1. thermal-mode ALD Ru on Ru(10-11) (precursor: Ru(CH2C(CH3)C(CH3)CH2)(CO)3, co-reactant: O3), doses: 10 Pa for 2 s then 100 Pa for 10 s, with 5 s purges, dmbd: 2,3-dimethylbutadiene: a mean-field microkinetic model on optB88-vdW//rev-vdW-DF2 (worse than guessing on published processes) (remark: this model missed its lab check; the precursor already loosens a ligand as it lands; the model has no sink for the precursor's carbon, so any that stays limits growth; saturation is unsure, as dense layers rebuild the surface) low-temperature edge of the ALD window for temperatures scanned from 50 to 400 °C 275 °C
2. SiO2, lattice Si atom given an initial recoil energy, α-quartz structure, bonded to 4 O, 180-atom cell at 0 K, kicked about 3° off [0001], 42° from pointing at a bonded neighbour, on a line that passes 0.9 Å from the O atom 4.3 Å ahead, one trajectory after a recoil of 46.9 eV: r2SCAN molecular dynamics kinetic energy of the primary knock-on atom at 36.71 fs 6.55 eV, kinetic energy of the primary knock-on atom at 55.16 fs 4.13 eV, kinetic energy of the primary knock-on atom at 82.89 fs 0.93 eV, kinetic energy of the primary knock-on atom at 124.14 fs 0.15 eV, kinetic energy of the primary knock-on atom at 184.8 fs 0.25 eV, kinetic energy of the primary knock-on atom at 275.71 fs 0.40 eV
3. reaction Al(Me-amd)Cl2* → AlCl2* + Me-amd* on Al/Cu-terminated η2-CuAl(001) (axes b < c < a), Me-amd: N,N'-dimethylacetamidinate: harmonic transition-state theory on r2SCAN+rVV10//rev-vdW-DF2 (remark: the same calculation in rev-vdW-DF2 missed its lab check on barriers) log10 kf(200 °C) in s⁻¹ 10.7, log10 kf(300 °C) in s⁻¹ 11.1, log10 kf(400 °C) in s⁻¹ 11.4, log10 of the reverse rate constant in s⁻¹ at 300 °C, per site at unit coverages 10.7, common logarithm of the reaction probability per molecule striking the surface from the gas at 300 °C 0.0
4. RuSi (Pm-3m, cubic), vacancy-mediated cobalt diffusion, on Si's site, paired with a vacancy of Si: optB86b-vdW on r2SCAN geometries (remark: the same calculation in r2SCAN missed its lab check; a structure wasn't relaxed in its final electronic state; may not be converged with the cell's size) activation energy of diffusion at a fixed vacancy concentration 2.93 eV
5. Langmuir–Hinshelwood step H2O2* + O* → OOH* + OH* on the (110) surface of Mo precovered with 10.7 O per nm², 1.12 nm² cell: rev-vdW-DF2 (remark: this method missed its lab check on clean surfaces' barriers; a bond is so stretched that an adsorbate may be little more than its pieces; a pose with a barely broken bond is lower; includes a transfer of charge that depends on the cell, and is probably overstated; an adsorbed state may be short-lived; the layer has a lower arrangement that the search missed; the layer rearranges into a higher form than its reference, and a lower one may exist; only an estimate, as no saddle converged) Ea of the reverse step, with the products adsorbed apart as the reference 1.17 eV
6. reaction H2* → 2 H* on Al-terminated RuAl(100) precovered with 7.4 CH3 per nm², 1.07 nm² cell: harmonic transition-state theory on optB88-vdW//rev-vdW-DF2 (remark: the same calculation in rev-vdW-DF2 missed its lab check on clean surfaces' barriers) log10 of the reverse rate constant in s⁻¹ at 300 °C, per site at unit coverages -1.0, log10(sr) at 300 °C, with sr the reactive sticking coefficient without blocking by the layer -10.7
7. aminated monoclinic HfO2(001), with 3.8 bridging NH2 and 3.8 bridging OH per nm², band of the bend of NH bonded to three Hf (the higher in wavenumber of 2 such; one mode per cell) at the reacting site after the step N-H* + HfCl4 → N-HfCl3* + HCl, 1.1 nm² cell: rev-vdW-DF2 (remark: such values missed their lab check in r2SCAN+rVV10; the product may have lower forms) harmonic frequency 756 cm^-1
8. zirconium interstitial in amorphous Ni50Zr50, relaxed from the largest voids, mean over sites: RPBE on r2SCAN geometries (remark: the same calculation in r2SCAN missed its lab check; a learned potential made the glass; single hops understate the barrier to diffusion) minimum single-hop barrier 1.09 eV
9. wurtzite ZnO (P6_3mc, hexagonal), lead incorporated on the zinc sublattice, neutral, 1e20 defects/cm³, averaged over directions: r2SCAN + T-matrix and Boltzmann transport (remark: this method missed its lab check) phonon thermal conductivity at 300 K with the defect's mass mismatch but unchanged force constants 29.8 W/mK, κL (300 K, defect IFC perturbation only) 29.4 W/mK
10. CuI (F-43m, cubic), in tension along [100], other stresses relaxed: DFT (r2SCAN) (remark: past the first instability in r2SCAN) length of the most stretched Cu–I bond at 30% tensile strain 2.760 Å, length of the most stretched Cu–I bond at 32.5% tensile strain 2.781 Å, length of the most stretched Cu–I bond at 35% tensile strain 2.804 Å, length of the most stretched Cu–I bond at 37.5% tensile strain 2.827 Å, length of the most stretched Cu–I bond at 40% tensile strain 2.851 Å, length of the most stretched Cu–I bond at 42.5% tensile strain 2.876 Å
11. reaction Cu(acac) + SiH2Cl2 → Cu(SiH2Cl)(acac)Cl in the gas phase, acac: acetylacetonate: PBE0-D3(BJ)//ωB97X-D3(BJ) (remark: the same calculation in ωB97M-V missed its lab check on transition metals' reaction enthalpies; a species has a lower, rearranged form; a species is a high-lying triplet, not what would really form) H(products) − H(reactants) at 298 K 107.9 kJ mol⁻¹
12. Cu2Al3 (P-3m1), free-standing 2.91 nm thick (10-10) film, 25 atomic layers, both faces Al-terminated, 300 K, current along [1-210]: RPBE on rescaled r2SCAN geometries (remark: not checked against measurements) ballistic-limit G/W (chemical potential shift Δμ = -0.2 eV) 21.2 G₀/nm, ballistic-limit G/W (chemical potential shift Δμ = -0.1 eV) 21.0 G₀/nm, ballistic-limit G/W (chemical potential shift Δμ = +0.1 eV) 21.6 G₀/nm, ballistic-limit G/W (chemical potential shift Δμ = +0.2 eV) 21.4 G₀/nm